Q: What does HISS give for monoclinic CdZnS2 (010) (Cm, No. 8) (3.9 Å film)?
A: The electron affinity is 3.18 eV.

Task: estimate the SOGGA result for orthorhombic CdZn4S5 (010) (Imm2, No. 44) (9.6 Å film).
Answer: electron affinity 3.85 eV

Task: estimate the HSE result for the (010) surface of CdHgS2 (Pmc21) (14.3 Å film).
Answer: electron affinity 4.76 eV

Q: What does BEEF-vdW give for rhombohedral SrGeF6 (11-20) (R-3m, No. 166) (7.1 Å film)?
A: The electron affinity is 3.68 eV.

Q: What does HSE06+D3(BJ) give for an isolated sheet of monoclinic ZrTi2SnSe8 (P2/m, No. 10) (1 layer)?
A: The electron affinity is 5.58 eV.

Task: estimate the optB88-vdW result for tetragonal YOCl (100) (9.7 Å film).
Answer: electron affinity 1.60 eV

Q: What does optB88-vdW give for monoclinic Sn4SeTe3 (110) (P2/c, No. 13) (11.1 Å film)?
A: The electron affinity is 3.73 eV.

Q: What does r²SCAN give for monoclinic Li5CuO4 (100) (C2/m, No. 12) (8.9 Å film)?
A: The electron affinity is 4.60 eV.

Task: estimate the LDA result for monoclinic MgZn3O4 (010) (P21/m, No. 11) (7.5 Å film).
Answer: electron affinity 4.93 eV

Q: What does GGA-PBEsol give for monoclinic Cs2PbSbH (010) (P21/m, No. 11) (9.3 Å film)?
A: The electron affinity is 2.50 eV.

Task: estimate the r²SCAN+SOC result for orthorhombic TiSnS3Se (110) (Imm2, No. 44) (15.1 Å film).
Answer: electron affinity 5.53 eV

Task: estimate the GGA-PBEsol result for hexagonal CaHgSn (11-20) (P63mc, No. 186) (9.6 Å film).
Answer: electron affinity 3.07 eV

Q: What does vdW-DF-C09 give for an isolated sheet of monoclinic Hf3TiS2Se6 (C2, No. 5) (1 layer)?
A: The electron affinity is 5.46 eV.

Q: What does optB88-vdW give for β-NaFeO2-type LiInS2 (100) (13.8 Å film)?
A: The electron affinity is 4.43 eV.

Q: What does HSE give for trirutile-type MgBi2O6 (001) (9.8 Å film)?
A: The electron affinity is 6.02 eV.

Task: estimate the LAK result for orthorhombic MgCd2SSe2 (100) (Imm2, No. 44) (12.6 Å film).
Answer: electron affinity 3.87 eV